Simulation summary

amorphous In-Ga oxide (In:Ga = 1:5), O atom (bonded to 2 In and 2 Ga; 3.28 Å from the defect) at an O vacancy (charge +2; the missing O was bonded to 3 Ga; nearest metals Ga at 1.9 Å, Ga at 1.9 Å, Ga at 2.0 Å, Ga at 3.5 Å and Ga at 3.6 Å) by r²SCAN (remark: not checked against measurements; a learned potential made the glass; without the cell's charged background, about 0.2 eV higher per unit of positive charge; with the core hole its sign may differ) → initial-state ΔBE(O 1s) vs. the O mean in the defect-free film -0.25 eV, O 1s binding energy shift in the initial-state approximation, relative to the same atom without the defect -0.17 eV
amorphous mixed oxide of indium, gallium and zinc in the atomic proportions 3:1:1, O atom (bonded to 1 In and 3 Zn; 2.17 Å from the defect) at interstitial H (charge -1; as a hydroxyl; nearest metals Zn at 2.4 Å, Zn at 2.7 Å, In at 2.7 Å, In at 2.9 Å and In at 2.9 Å) by r²SCAN (remark: not checked against measurements; a learned potential made the glass; metals trap two of the electrons, and in HSE06 such forms are almost never as stable as charge +1; includes a lasting rearrangement of the glass; without the cell's charged background, about 0.2 eV higher per unit of positive charge; with the core hole its sign may differ) → initial-state ΔBE(O 1s) vs. the O mean in the defect-free film 0.33 eV, O 1s binding energy shift in the initial-state approximation, relative to the same atom without the defect -0.22 eV
amorphous In-Ga-O with In:Ga = 1:2, O atom (bonded to 2 In and 2 Ga; 3.47 Å from the defect) at interstitial H (charge +1; as a hydroxyl; nearest metals Ga at 2.5 Å, Ga at 2.6 Å, Ga at 2.8 Å, Ga at 2.9 Å and In at 3.1 Å) by r²SCAN (remark: not checked against measurements; a learned potential made the glass; includes a lasting rearrangement of the glass; without the cell's charged background, about 0.2 eV higher per unit of positive charge; with the core hole its sign may differ) → initial-state ΔBE(O 1s) vs. the O mean in the defect-free film 0.17 eV, O 1s binding energy shift in the initial-state approximation, relative to the same atom without the defect 0.38 eV
amorphous In-Zn-O with In:Zn = 5:1, O atom (bonded to 3 In; to 4 In without the defect; 2.78 Å from the defect) at an O vacancy holding two H (charge 0; as two H on metals; the missing O was bonded to 2 In and 1 Zn; nearest metals Zn at 2.0 Å, In at 2.2 Å, In at 2.5 Å, Zn at 2.7 Å and In at 3.5 Å) by r²SCAN (remark: not checked against measurements; a learned potential made the glass; includes a lasting rearrangement of the glass; with the core hole its sign may differ) → initial-state ΔBE(O 1s) vs. the O mean in the defect-free film -0.36 eV, O 1s binding energy shift in the initial-state approximation, relative to the same atom without the defect -0.12 eV
amorphous In-Ga-Zn oxide (In:Ga:Zn = 2:1:3), O atom (bonded to 3 In and 2 Zn; 2.71 Å from the defect) at an O vacancy (charge 0; the missing O was bonded to 1 In and 3 Zn; nearest metals In at 1.4 Å, Zn at 1.9 Å, Zn at 2.0 Å, Zn at 2.2 Å and Zn at 3.2 Å) by r²SCAN (remark: not checked against measurements; a learned potential made the glass; with the core hole its sign may differ) → initial-state ΔBE(O 1s) vs. the O mean in the defect-free film -0.08 eV, O 1s binding energy shift in the initial-state approximation, relative to the same atom without the defect 0.32 eV
amorphous Ga-Zn oxide (Ga:Zn = 5:1), O atom (bonded to 2 Ga and 1 Zn; 2.83 Å from the defect) at interstitial H (charge -1; as H on metal; nearest metals Ga at 1.6 Å, Zn at 2.2 Å, Zn at 2.8 Å, Ga at 2.9 Å and Ga at 3.0 Å) by r²SCAN (remark: not checked against measurements; a learned potential made the glass; usually not the lowest form at this charge; without the cell's charged background, about 0.2 eV higher per unit of positive charge; with the core hole its sign may differ) → initial-state ΔBE(O 1s) vs. the O mean in the defect-free film -0.09 eV, O 1s binding energy shift in the initial-state approximation, relative to the same atom without the defect -0.13 eV
amorphous mixed oxide of indium, gallium and zinc in the atomic proportions 2:3:1, O atom (bonded to 3 Ga; to 3 Ga and 1 Zn without the defect; 2.21 Å from the defect) at an O vacancy (charge +2; the missing O was bonded to 3 In and 1 Ga; nearest metals In at 2.4 Å, In at 2.4 Å, In at 2.5 Å, Ga at 2.6 Å and Ga at 2.6 Å) by r²SCAN (remark: not checked against measurements; a learned potential made the glass; includes a lasting rearrangement of the glass; without the cell's charged background, about 0.2 eV higher per unit of positive charge; with the core hole its sign may differ) → initial-state ΔBE(O 1s) vs. the O mean in the defect-free film 0.65 eV, O 1s binding energy shift in the initial-state approximation, relative to the same atom without the defect 0.34 eV
amorphous mixed oxide of indium, gallium and zinc in the atomic proportions 3:2:1, O atom (bonded to 2 In and 1 Ga; 2.91 Å from the defect) at an O vacancy holding one H (charge +1; as H on metal; the missing O was bonded to 2 In and 1 Ga; nearest metals Ga at 1.8 Å, In at 2.2 Å, In at 2.3 Å, In at 3.6 Å and Ga at 3.7 Å) by r²SCAN (remark: not checked against measurements; a learned potential made the glass; without the cell's charged background, about 0.2 eV higher per unit of positive charge; with the core hole its sign may differ) → initial-state ΔBE(O 1s) vs. the O mean in the defect-free film -0.18 eV, O 1s binding energy shift in the initial-state approximation, relative to the same atom without the defect 0.15 eV
amorphous In-Zn-O with In:Zn = 2:1, O atom (bonded to 1 In and 2 Zn; 3.97 Å from the defect) at interstitial H (charge +1; as a hydroxyl; nearest metals In at 2.6 Å, In at 2.6 Å, In at 2.7 Å, Zn at 2.8 Å and Zn at 2.9 Å) by r²SCAN (remark: not checked against measurements; a learned potential made the glass; without the cell's charged background, about 0.2 eV higher per unit of positive charge; with the core hole its sign may differ) → initial-state ΔBE(O 1s) vs. the O mean in the defect-free film -0.07 eV, O 1s binding energy shift in the initial-state approximation, relative to the same atom without the defect 0.11 eV
amorphous Ga-Zn oxide (Ga:Zn = 1:5), O atom (bonded to 1 Ga and 3 Zn; 3.61 Å from the defect) at interstitial H (charge +1; as a hydroxyl; nearest metals Zn at 2.4 Å, Zn at 2.5 Å, Zn at 2.6 Å, Zn at 2.8 Å and Zn at 2.8 Å) by r²SCAN (remark: not checked against measurements; a learned potential made the glass; without the cell's charged background, about 0.2 eV higher per unit of positive charge; with the core hole its sign may differ) → initial-state ΔBE(O 1s) vs. the O mean in the defect-free film -0.11 eV, O 1s binding energy shift in the initial-state approximation, relative to the same atom without the defect 0.08 eV
amorphous In-Zn-O with In:Zn = 1:3, O atom (bonded to 2 In and 2 Zn; 2.61 Å from the defect) at an O vacancy holding one H (charge -1; as H on metal; the missing O was bonded to 1 In and 3 Zn; nearest metals Zn at 1.3 Å, In at 2.0 Å, Zn at 2.1 Å, Zn at 2.3 Å and Zn at 3.1 Å) by r²SCAN (remark: not checked against measurements; a learned potential made the glass; it may ionize in a larger cell; metals trap two of the electrons, and in HSE06 such forms are almost never as stable as charge +1; without the cell's charged background, about 0.2 eV higher per unit of positive charge; with the core hole its sign may differ) → initial-state ΔBE(O 1s) vs. the O mean in the defect-free film 0.24 eV, O 1s binding energy shift in the initial-state approximation, relative to the same atom without the defect 0.07 eV
amorphous In-Zn-O with In:Zn = 1:2, O atom (bonded to 3 In and 1 Zn; 2.23 Å from the defect) at interstitial H (charge -1; as a hydroxyl; nearest metals Zn at 2.5 Å, Zn at 2.5 Å, In at 2.7 Å, In at 2.9 Å and Zn at 3.0 Å) by r²SCAN (remark: not checked against measurements; a learned potential made the glass; it may ionize in a larger cell; metals trap two of the electrons, and in HSE06 such forms are almost never as stable as charge +1; includes a lasting rearrangement of the glass; without the cell's charged background, about 0.2 eV higher per unit of positive charge; with the core hole its sign may differ) → initial-state ΔBE(O 1s) vs. the O mean in the defect-free film 0.16 eV, O 1s binding energy shift in the initial-state approximation, relative to the same atom without the defect -0.08 eV
amorphous In-Ga-O with In:Ga = 3:1, O atom (bonded to 4 In; 2.84 Å from the defect) at an O vacancy (charge +2; the missing O was bonded to 3 In and 1 Ga; nearest metals Ga at 2.0 Å, In at 2.3 Å, In at 2.7 Å, In at 2.8 Å and In at 3.1 Å) by r²SCAN (remark: not checked against measurements; a learned potential made the glass; without the cell's charged background, about 0.2 eV higher per unit of positive charge; with the core hole its sign may differ) → initial-state ΔBE(O 1s) vs. the O mean in the defect-free film 0.60 eV, O 1s binding energy shift in the initial-state approximation, relative to the same atom without the defect 0.44 eV
amorphous In-Ga-O with In:Ga = 1:1, O atom (bonded to 1 In and 2 Ga; 3.50 Å from the defect) at an O vacancy (charge 0; the missing O was bonded to 3 In and 1 Ga; nearest metals In at 1.7 Å, In at 2.0 Å, In at 2.4 Å, Ga at 2.4 Å and Ga at 3.4 Å) by r²SCAN (remark: not checked against measurements; a learned potential made the glass; with the core hole its sign may differ) → initial-state ΔBE(O 1s) vs. the O mean in the defect-free film -0.27 eV, O 1s binding energy shift in the initial-state approximation, relative to the same atom without the defect 0.09 eV
amorphous mixed oxide of indium, gallium and zinc in the atomic proportions 5:1:3, O atom (bonded to 4 In; 3.19 Å from the defect) at an O vacancy (charge 0; the missing O was bonded to 2 In and 2 Zn; nearest metals Zn at 1.6 Å, Zn at 1.7 Å, In at 2.0 Å, In at 2.3 Å and Ga at 3.3 Å) by r²SCAN (remark: not checked against measurements; a learned potential made the glass; the structure isn't a minimum in HSE06; with the core hole its sign may differ) → initial-state ΔBE(O 1s) vs. the O mean in the defect-free film 0.07 eV, O 1s binding energy shift in the initial-state approximation, relative to the same atom without the defect 0.04 eV
amorphous mixed oxide of indium, gallium and zinc in the atomic proportions 1:3:6, O atom (neighbours Ga at 1.86 Å (which has 4 O), Ga at 1.88 Å (4 O), Zn at 1.90 Å (4 O)), defect-free, quenched sample 5 by r²SCAN (remark: not checked against measurements; a learned potential made the glass) → initial-state ΔBE(O 1s) vs. the O mean in the defect-free film 0.47 eV
amorphous Ga-Zn-O with Ga:Zn = 2:1, O atom (bonded to 3 Ga; 2.69 Å from the defect) at an O vacancy (charge +2; the missing O was bonded to 3 Ga; nearest metals Ga at 2.1 Å, Ga at 2.1 Å, Ga at 2.6 Å, Ga at 2.8 Å and Zn at 2.9 Å) by r²SCAN (remark: not checked against measurements; a learned potential made the glass; without the cell's charged background, about 0.2 eV higher per unit of positive charge; with the core hole its sign may differ) → initial-state ΔBE(O 1s) vs. the O mean in the defect-free film 0.77 eV, O 1s binding energy shift in the initial-state approximation, relative to the same atom without the defect 0.34 eV
InGaZnO4 in a low-density amorphous state at 5.24 g/cm³, O atom (bonded to 2 In and 1 Ga; 3.97 Å from the defect) at an O vacancy holding two H (charge 0; as two H on metals; the missing O was bonded to 1 In, 1 Ga and 1 Zn; nearest metals Ga at 1.7 Å, Zn at 2.0 Å, In at 2.6 Å, Zn at 3.0 Å and In at 3.6 Å) by r²SCAN (remark: not checked against measurements; a learned potential made the glass; includes a lasting rearrangement of the glass; with the core hole its sign may differ) → initial-state ΔBE(O 1s) vs. the O mean in the defect-free film 0.04 eV, O 1s binding energy shift in the initial-state approximation, relative to the same atom without the defect 0.27 eV
amorphous In-Zn-O with In:Zn = 1:1, O atom (bonded to 4 Zn; 3.35 Å from the defect) at an O vacancy (charge 0; the missing O was bonded to 1 In and 2 Zn; nearest metals Zn at 1.4 Å, Zn at 1.7 Å, In at 1.9 Å, Zn at 3.4 Å and Zn at 3.5 Å) by r²SCAN (remark: not checked against measurements; a learned potential made the glass; with the core hole its sign may differ) → initial-state ΔBE(O 1s) vs. the O mean in the defect-free film 0.06 eV, O 1s binding energy shift in the initial-state approximation, relative to the same atom without the defect 0.00 eV
amorphous Ga-Zn oxide (Ga:Zn = 1:1), O atom (bonded to 2 Ga and 1 Zn; to 2 Ga and 2 Zn without the defect; 3.95 Å from the defect) at interstitial H (charge +1; as a hydroxyl; nearest metals Zn at 2.4 Å, Zn at 2.4 Å, Zn at 2.4 Å, Zn at 2.7 Å and Ga at 2.7 Å) by r²SCAN (remark: not checked against measurements; a learned potential made the glass; without the cell's charged background, about 0.2 eV higher per unit of positive charge; with the core hole its sign may differ) → initial-state ΔBE(O 1s) vs. the O mean in the defect-free film 0.02 eV, O 1s binding energy shift in the initial-state approximation, relative to the same atom without the defect -0.18 eV
amorphous Ga2O3, O atom (neighbours Ga at 1.83 Å (which has 4 O), Ga at 1.89 Å (4 O), Ga at 1.98 Å (5 O); 2.41 Å from the defect) at interstitial H (charge -1; as H on metal; nearest metals Ga at 1.6 Å, Ga at 1.8 Å, Ga at 3.3 Å, Ga at 3.3 Å and Ga at 3.4 Å) by r²SCAN (remark: not checked against measurements; a learned potential made the glass; usually not the lowest form at this charge; without the cell's charged background, about 0.2 eV higher per unit of positive charge; with the core hole its sign may differ) → initial-state ΔBE(O 1s) vs. the O mean in the defect-free film -0.30 eV, O 1s binding energy shift in the initial-state approximation, relative to the same atom without the defect -0.75 eV
amorphous mixed oxide of indium, gallium and zinc in the atomic proportions 5:1:6, O atom (bonded to 1 In, 1 Ga and 2 Zn; 3.09 Å from the defect) at an O vacancy with one H 2.7 Å away (charge -1; as H on metal; the missing O was bonded to 2 In and 2 Zn; the metals nearest to the vacant site are In at 1.7 Å, Zn at 1.9 Å, In at 2.0 Å, Zn at 2.7 Å and Ga at 3.6 Å) by r²SCAN (remark: not checked against measurements; a learned potential made the glass; it may ionize in a larger cell; metals trap two of the electrons, and in HSE06 such forms are almost never as stable as charge +1; without the cell's charged background, about 0.2 eV higher per unit of positive charge; with the core hole its sign may differ) → initial-state ΔBE(O 1s) vs. the O mean in the defect-free film 0.86 eV, O 1s binding energy shift in the initial-state approximation, relative to the same atom without the defect -0.03 eV
amorphous In-Ga-Zn oxide (In:Ga:Zn = 4:1:1), O atom (bonded to 4 In; 2.92 Å from the defect) at an O vacancy with one H 4.2 Å away (charge -1; as H on metal; the missing O was bonded to 1 In and 2 Ga; the metals nearest to the vacant site are Zn at 1.7 Å, In at 1.8 Å, In at 2.3 Å, In at 2.4 Å and Ga at 3.5 Å) by r²SCAN (remark: not checked against measurements; a learned potential made the glass; metals trap two of the electrons, and in HSE06 such forms are almost never as stable as charge +1; without the cell's charged background, about 0.2 eV higher per unit of positive charge; with the core hole its sign may differ) → initial-state ΔBE(O 1s) vs. the O mean in the defect-free film 0.10 eV, O 1s binding energy shift in the initial-state approximation, relative to the same atom without the defect -0.08 eV
amorphous mixed oxide of indium, gallium and zinc in the atomic proportions 1:4:1, O atom (bonded to 1 In and 2 Ga; 2.95 Å from the defect) at an O vacancy (charge 0; the missing O was bonded to 3 Ga; nearest metals Ga at 1.2 Å, Ga at 1.7 Å, Ga at 3.0 Å, Zn at 3.1 Å and Ga at 3.5 Å) by r²SCAN (remark: not checked against measurements; a learned potential made the glass; with the core hole its sign may differ) → initial-state ΔBE(O 1s) vs. the O mean in the defect-free film -0.36 eV, O 1s binding energy shift in the initial-state approximation, relative to the same atom without the defect -0.08 eV